* acetic acid adsorbed on dried amorphous SiO2, with strained, exposed Si and 1.4 free OH per nm², intact molecule, surface coverage 0.69 nm^-2: CCSD(T)-corrected RPA+rSE//r2SCAN+rVV10 (remark: this method missed its lab check; one small patch, and a learned potential made the glass; the surface is metastable, as it has a lower form; at best metastable, as a reacted form is lower in r2SCAN+rVV10) ΔE_ads (negative means binding) -1.39 eV